Q: What does r2SCAN+rVV10 give for the band of the bend of OH bonded to Si (mixed with the Si-O stretch of OH bonded to Si; motion of the slab's own bonds; 2 modes per cell) at the reacting site before the step O-H* + HfI4 → O-HfI3* + HI on hydroxylated α-cristobalite SiO2(101) (single silanols, 4.9 OH/nm²) (in-plane cell area of 1.6 nm²) (remark: such values missed their lab check in r2SCAN+rVV10)?
A: The intensity-weighted mean harmonic frequency is 984 cm⁻¹.

Task: estimate the DFT-PBEsol result for the band of the bend of OH bonded to two Ir (mixed with the skeletal bend at CH bonded to two C and Ru; the lower in wavenumber of 2 such; one mode per cell) at the reacting site after the step Ru(EtCp)2 → C14H17Ru* + H* (Ru(EtCp)2 dissociates at a C-H bond of an ethyl's CH3) on Ir(111), with a quarter layer of O in fcc hollows (2×2) (1.0 nm² cell) (remark: such values missed their lab check in r2SCAN+rVV10; the product may have lower forms).
Answer: harm. freq. 636 cm⁻¹

Q: What does r2SCAN+rVV10 give for the band of the antisymmetric deformation of SiH3 bonded to Ge (mixed with the antisymmetric deformation of SiH3 bonded to Si; 2 modes per cell) at the reacting site after the step Si2H6(g) → SiH3* + SiH3* (at two bonded surface atoms (bare Si and bare Ge)) on Si(110) slab with H atoms on the remaining surface sites (in-plane cell area of 1.3 nm²) (remark: the product may have lower forms)?
A: The intensity-weighted mean harmonic frequency is 948 cm⁻¹ and the harmonic frequency ω of the deuterated analog (D for H) is 678 cm⁻¹.

Q: What does rev-vdW-DF2 give for the band of the skeletal bend at N bonded to two C and two Ru (mixed with the skeletal bend at Ru bonded to N and 9 Ru; the 3rd highest in wavenumber of 3 such; one mode per cell) at the reacting site before the step NMe2* → NMe* + CH3* (earlier: NMe2 is adsorbed alone) on bare Ru(0001) (1.0 nm² cell) (remark: such values missed their lab check in r2SCAN+rVV10)?
A: The harm. freq. is 293 cm⁻¹.

Task: estimate the r2SCAN+rVV10 result for the band of the antisymmetric C-H stretch of CH3 bonded to N (the 3rd highest in wavenumber of 3 such; one mode per cell) at the reacting site after the step SiMe3(NMe2) → SiMe3* + NMe2* on bare β-Si3N4(0001) (1.5 nm² cell) (remark: such values missed their lab check in r2SCAN+rVV10; the product may have lower forms).
Answer: harm. freq. 3031 cm⁻¹, anharmonic frequency (Morse estimate) 2897 cm⁻¹ and harmonic frequency ω of the deuterated analog (D for H) 2243 cm⁻¹

Q: What does r2SCAN+rVV10 give for a loss peak (mostly the O-H stretch of hydrogen-bonded OH bonded to two Hf) in the infrared difference spectrum (after less before, reacting groups only, field normal to the surface, 20 cm-1 line width) of the step N-H* + MoO2Cl2 → N-MoO2Cl* + HCl on aminated monoclinic HfO2(001), with 3.8 bridging NH2 and 3.8 bridging OH per nm² (1.1 nm² cell) (remark: such values missed their lab check in r2SCAN+rVV10; the product may have lower forms)?
A: The harm. freq. is 3069 cm⁻¹.

Task: estimate the RPBE at r2SCAN's lattice result for the V_C-B_Si complex in 4H-silicon carbide (4H polytype, charge 0, Cs symmetry, local vibrational mode: the highest of 2, mostly of atoms other than the defect's B, in a phonon gap) (remark: its lab check passed, but had no case like this).
Answer: harm. freq. 707 cm⁻¹

Task: estimate the RPBE at r2SCAN's lattice result for the N_i-N_i complex in wurtzite gallium nitride (space group #186) (charge 0, C1 symmetry, local vibrational mode: the highest of 7 found about its light atoms, shared by the defect's N and N).
Answer: harm. freq. 1517 cm⁻¹